Calculations on θ-aluminum(III) oxide with revPBE yield a computed band gap of 4.75 eV. In the lab, Al2O3 (C2/m) shows a band gap of 7.4 eV (θ).
With hybrid DFT (HSE06), we obtain for a two-dimensional structure of monoclinic diarsenic triselenide (As2Se3) (No. 12) (1-layer slab) a computed band gap of 1.30 eV. As measured, bulk As2Se3 (amorphous) has an optical gap of 1.8 eV (approximate).